Within r2SCAN, rhombohedral ScMg2Co9 (R-3m, rhombohedral) is found to have a formation energy of -0.04 eV per atom.

Within r2SCAN, tetragonal HfNi3Pt4 (I4/mmm, tetragonal) is found to have a formation energy of -0.53 eV per atom.

Within r2SCAN+U+rVV10, monoclinic KMgMnCl5 (C2/c, monoclinic) is found to have a formation energy of -1.96 eV per atom.

PtAuZn2 (Pmm2) was studied in r2SCAN, where its formation energy equals -0.40 eV per atom.